compound, space group, functional, result
Tl2HfSb2O6, C2/m, r2SCAN+rVV10, number of electrons in occupied 6s states per Tl atom 1.8; normalized first moment of the occupied Tl 6s projected density of states about the VBM -4.20 eV; number of electrons in occupied 6p states per Tl atom 0.8; normalized first moment of the occupied Tl 6p projected density of states about the VBM -3.60 eV; number of electrons in occupied 5d states per Hf atom 1.7; normalized first moment of the occupied Hf 5d projected density of states about the VBM -4.42 eV
AgPS, Pnma, r2SCAN, number of electrons in occupied 4d states per Ag atom 9.8; normalized first moment of the occupied Ag 4d projected density of states about the VBM -4.27 eV; number of electrons in occupied 3p states per P atom 3.2; number of electrons in occupied 3p states per S atom 4.7; normalized first moment of the occupied S 3p projected density of states about the VBM -3.89 eV
CaPb2Sn3Se6, C2/m, r2SCAN+rVV10, number of electrons in occupied 6s states per Pb atom 1.9; normalized first moment of the occupied Pb 6s projected density of states about the VBM -7.86 eV; number of electrons in occupied 6p states per Pb atom 1.7; number of electrons in occupied 5s states per Sn atom 1.9; normalized first moment of the occupied Sn 5s projected density of states about the VBM -5.89 eV; number of electrons in occupied 5p states per Sn atom 1.7
In₂Te₅(II), -, r2SCAN+rVV10, number of electrons in occupied 5s states per In atom 1.1; normalized first moment of the occupied In 5s projected density of states about the VBM -5.80 eV; number of electrons in occupied 5p states per In atom 1.7; number of electrons in occupied 5s states per Te atom 1.8; normalized first moment of the occupied Te 5s projected density of states about the VBM -10.73 eV; number of electrons in occupied 5p states per Te atom 4.2
Sr3ZnRhO6, R-3c, r2SCAN, number of electrons in occupied 3d states per Zn atom 9.9; band center ε_3d − E_F of occupied Zn states -5.70 eV; number of electrons in occupied 4d states per Rh atom 7.0; band center ε_4d − E_F of occupied Rh states -3.32 eV; number of electrons in occupied 2p states per O atom 5.2; band center ε_2p − E_F of occupied O states -2.95 eV
BaNiSi₂, Pmmn, r2SCAN, number of electrons in occupied 5p states per Ba atom 5.9; band center ε_5p − E_F of occupied Ba states -13.64 eV; number of electrons in occupied 3d states per Ni atom 8.9; band center ε_3d − E_F of occupied Ni states -2.45 eV; number of electrons in occupied 3p states per Si atom 3.2; band center ε_3p − E_F of occupied Si states -3.52 eV
Fe2O2(TeO3), P21/c, r2SCAN+U, number of electrons in occupied 2p states per O atom 5.1; normalized first moment of the occupied O 2p projected density of states about the VBM -2.93 eV
CrRh₆In₅, Cmmm, r2SCAN, number of electrons in occupied 3d states per Cr atom 4.8; band center ε_3d − E_F of occupied Cr states -1.68 eV; number of electrons in occupied 4d states per Rh atom 8.5; band center ε_4d − E_F of occupied Rh states -2.49 eV; number of electrons in occupied 5s states per In atom 1.0; band center ε_5s − E_F of occupied In states -6.87 eV
ScRhIrGa, F4̄3m, r2SCAN, number of electrons in occupied 4s states per Ga atom 1.2; band center ε_4s − E_F of occupied Ga states -7.68 eV; number of electrons in occupied 4p states per Ga atom 2.3; band center ε_4p − E_F of occupied Ga states -4.12 eV
C6H8Cl2N2Pd, P2/c, r2SCAN+rVV10, number of electrons in occupied 2p states per C atom 2.8; normalized first moment of the occupied C 2p projected density of states about the VBM -5.39 eV; number of electrons in occupied 3p states per Cl atom 5.5; normalized first moment of the occupied Cl 3p projected density of states about the VBM -2.84 eV
LiCrGe₂O₆, P2₁/c, r2SCAN+U, number of electrons in occupied 3d states per Cr atom 4.0; normalized first moment of the occupied Cr 3d projected density of states about the VBM -2.11 eV; number of electrons in occupied 4s states per Ge atom 0.5; normalized first moment of the occupied Ge 4s projected density of states about the VBM -8.20 eV; number of electrons in occupied 4p states per Ge atom 1.0; normalized first moment of the occupied Ge 4p projected density of states about the VBM -5.09 eV
CuZn₂, Pnma, r2SCAN, number of electrons in occupied 3d states per Cu atom 9.8; band center ε_3d − E_F of occupied Cu states -3.41 eV; number of electrons in occupied 3d states per Zn atom 10; band center ε_3d − E_F of occupied Zn states -7.86 eV